formula & case & theory & remark & Rice–Wang ΔW_sep per solute atom (solute on the graphene fracture surface, < 0 if embrittling) [eV] & ΔW_sep per area, solute on the graphene fracture surface [J/m²] \\
\hline
O at the coincidence interface of Mo(110) with two sheets of graphene & one solute atom per 1.12 nm², matched at 16:22 surface cells, rotated by 6.2°, graphene strained by -0.1% and -2.6% & r²SCAN+rVV10 & the same calculation in r2SCAN missed its lab check; an idealized interface, with no sites tried inside the graphene & 4.24 & 0.61 \\